First-principles data

O-terminated diamond(001)/ZrNi₂Si₂ interface
functional: DFT-r2SCAN
interfacial energy: -4.96 J/m²

4H-SiC(0001̄)/TiTe interface
functional: DFT-r2SCAN
interfacial energy: 1.72 J/m²

AlGaN₂(0001̄)/Pt₃In interface
functional: DFT-r2SCAN
interfacial energy: 1.53 J/m²

YIr on AlGaAs2(110)
functional: DFT-r2SCAN
interfacial energy: -0.08 J/m²

Si(001)/Er₃Si₅ interface, with Sr segregation
functional: DFT-r2SCAN
interfacial energy: 0.67 J/m²

H-terminated diamond(001)/TiSi₂ interface
functional: DFT-r2SCAN
interfacial energy: 1.88 J/m²

InGaP₂(001)/Eu interface
functional: DFT-r2SCAN
interfacial energy: -2.41 J/m²

N-terminated diamond(110)/ZrSi₂ interface
functional: DFT-r2SCAN
interfacial energy: 4.50 J/m²

GaSb(001)/TaS₂ interface
functional: DFT-r2SCAN
interfacial energy: 0.10 J/m²

β-Ga₂O₃(100)/HfPd₃ interface
functional: DFT-r2SCAN
interfacial energy: 0.85 J/m²

AlN(0001̄)/W interface
functional: DFT-r2SCAN
interfacial energy: 3.38 J/m²

4H-SiC(0001)/NbCr₂ interface
functional: DFT-r2SCAN
interfacial energy: 1.85 J/m²

diamond(001)/Ta₂C interface
functional: DFT-r2SCAN
interfacial energy: 4.56 J/m²

diamond(110)/CuAl interface
functional: DFT-r2SCAN
interfacial energy: 3.80 J/m²

Ta5Si3 on Si(001), with segregated Te
functional: DFT-r2SCAN
interfacial energy: 1.59 J/m²

InGaP₂(110)/ZrSi interface
functional: DFT-r2SCAN
interfacial energy: 0.39 J/m²